DFT-r2SCAN predicts that an extra F atom in amorphous Ta36Si14N50 (in one cell, at the highest saddle of the easiest endless path, with nearby atoms Si 2.05, Ta 2.23, Ta 2.23, N 2.27, Ta 2.57 Å away, without zero-point energy) (remark: not checked against measurements; a cell of the glass isn't fully settled; for H in metallic glasses such barriers are mostly above the measured ones; a learned potential made the glass) has a per-atom permeation barrier relative to gaseous F$_2$ of -1.26 eV and an E$_a$,diff of 2.60 eV.